Within r²SCAN, AlB4P4Sb (I-4) is found to have an electron effective mass m* of 0.33 m_e.